Calculated properties

ordered MoS0.25Se0.25Te1.5, two-dimensional crystal, ε_biax = +3% in plane / r²SCAN (remark: doubtful) / vacuum work function 4.97 eV
VS2, sheet / LDA (remark: doubtful) / vacuum work function 6.23 eV
chromium tantalum telluride (CrTaTe4), two-dimensional crystal / r²SCAN / vacuum work function 4.61 eV
zirconium monochloride (ZrCl), two-dimensional crystal / r²SCAN / vacuum work function 3.75 eV